Crystal & Theory & Remark & Result & expt. \\
\hline
hexagonal V2AlC(0001) grown on hexagonal ZrTe(11-20) & r2SCAN+rVV10 & - & W_sep 2.90 J/m²; shortest interfacial contact distance 2.58 Å; work function difference (film minus the substrate) 1.18 eV & - \\
hexagonal Ta2AlC(0001) grown on cubic MgO(100) & r2SCAN+rVV10 & - & shortest interfacial contact distance 2.49 Å; interface dipole Δ 2.59 eV & - \\
film of a-La0.9Be0.1O0.88N0.38 on GaN & dielectric-dependent PBE0 & a learned potential made the glass & theoretical insulator band gap 3.162 eV & - \\
TiAl/ZnSe(110) Schottky junction & r2SCAN with HSE06 band edges & this method failed a lab check: a barrier's change between two contacts on one III–V crystal; this method failed a lab check: a barrier's change between two nitrides or other such compounds on Si or Ge & Schottky barrier to the conduction band 0.67 eV; Schottky barrier to the valence band 1.62 eV & - \\
film of a-Nd0.6Sc0.4O1.5 on GaN & r2SCAN with hybrid band edges & a learned potential made the glass; this method failed a lab check: barrier for electrons; 4f levels left out & conduction band offset (insulator relative to the semiconductor) 1.579 eV & - \\
Sb(0001) on TiO2(101) (rutile structure) & r2SCAN+rVV10 & - & interfacial distance 2.79 Å & - \\
epitaxial SrZrO3 grown on Ge(100), with 4 added O atoms & r2SCAN+rVV10 & it rests on a soft mode; an idealized interface; not checked against measurements & inverse interfacial capacitance density including ionic relaxation 8.6 m²/F; added EOT (electronic + ionic response) 3.0 Å & - \\
I-42m Zr3GeO8(001) on P42/mnm MoO2(001) & r2SCAN+rVV10 & an idealized interface; this method failed its lab check & inverse interfacial capacitance density including ionic relaxation 1.9 m²/F; added EOT (electronic + ionic response) 0.7 Å & - \\
Pd3Pb/AlN(0001) Schottky junction & DFT (r2SCAN) & - & specific interfacial energy 1.99 J/m² & - \\
Co(0001) on ZrO2(−111) (baddeleyite structure) & r2SCAN+rVV10 & this method failed a lab check: a work of adhesion's change between two substrates & W_sep 1.41 J/m²; min(W_sep, 2γ_metal) 1.41 J/m²; contact angle 117 degrees & Co on ZrO2: work of adhesion = 1.26 J/m² (liquid metal, in Ar + H2, sessile drop contact angle) \\
cubic BN(110) grown on cubic NiAl(110) & r2SCAN+rVV10 & this method missed its lab check & film ε∞,zz (z along the surface normal) 4.48 & - \\
cubic CuCl(110) covered by cubic ZnS(110) & r2SCAN+rVV10 with HSE06 band edges & not checked against measurements & valence band lineup (film measured from the substrate) -0.92 eV; conduction band lineup (film measured from the substrate) 0.12 eV & - \\
IrO2/Si(111) Schottky junction & DFT (r2SCAN) & - & specific interfacial energy -5.72 J/m² & - \\
Fm-3m Al(100) on I-42m Cu2WS4(001) & r2SCAN+rVV10 & - & shortest interfacial contact distance 2.55 Å; interface dipole Δ -0.25 eV & - \\
tetragonal Ba2ZnN2(001) grown on tetragonal ThOTe(001) & r2SCAN+rVV10 & - & W_sep 0.71 J/m²; shortest interfacial contact distance 3.72 Å; interface dipole Δ -2.98 eV & - \\
hexagonal Ti5Si3(0001) grown on orthorhombic Ag3PS4(010) & r2SCAN+rVV10 & - & shortest interfacial contact distance 2.32 Å; interface dipole Δ -1.91 eV & - \\
cubic BaF2(111) with a tetragonal Mo2N(100) overlayer & r2SCAN+rVV10 with HSE06 band edges & this method failed a lab check: a barrier's change between two metals on one substrate & Schottky barrier to the conduction band 2.33 eV; Schottky barrier to the valence band 6.51 eV & - \\
Ti2CCl2 contact to ML WSSe (S side down) & r2SCAN+rVV10 & - & unrelaxed work of adhesion 0.307 J/m²; interlayer distance 3.168 Å; contact work function 4.622 eV; E_vac(with sheet) − E_vac(without sheet) -0.562 eV & - \\
largely disordered AlNi/a-Al2O3 stack, with 4.5 interfacial O atoms per nm² & r2SCAN with HSE06 band edges & a learned potential made the glass; doubtful & Schottky barrier to the valence band 4.065 eV & - \\
crystalline Ti3ZrC4 on amorphous ZrO2 & r2SCAN with HSE06 band edges & a learned potential made the glass; doubtful & Schottky barrier to the valence band 3.32 eV & - \\
largely disordered Y3Ti on amorphous ZrO2 with 7 O/nm² between them & DFT (r2SCAN) & a learned potential made the glass & metal work function after separation from the dielectric 3.101 eV & - \\
In0.25Ga0.75N/GaN(0001) interface & hybrid DFT (HSE06) & - & valence band lineup (In0.25Ga0.75N measured from GaN) 0.21 eV; conduction band lineup (In0.25Ga0.75N measured from GaN) -0.60 eV & - \\
cubic Pt(110) grown on orthorhombic TiP2S6(100) & r2SCAN+rVV10 & - & shortest interfacial contact distance 2.18 Å; interface dipole Δ 0.22 eV & - \\
WC-terminated W2C(110) covered by W(110) & r2SCAN+rVV10 & - & W_sep 5.15 J/m²; min(W_sep, 2γ_metal) 5.15 J/m²; contact angle 72 degrees; interfacial distance 1.50 Å & - \\